[a model fitted to full electron-phonon transport (PBEsol, on bands fitted to HSE06's)] P₄Si₃ (I-42m, No. 121), carriers: electrons: optimized power factor S²σ for electron doping (directional mean, model calibrated on full matrix elements) = 21 μW/(cm K²)